DFT results

ωB97M-V//PBE0-D3(BJ) gives the gas-phase reaction SF → S + F (remark: not checked against measurements) a DH_298 (bond dissociation enthalpy) of 361.6 kJ/mol, a reaction Gibbs free energy at 298 K and 1 bar of 331 kJ/mol, a reaction Gibbs free energy at 500 K and 1 bar of 310 kJ/mol and a reaction Gibbs free energy at 700 K and 1 bar of 289 kJ/mol.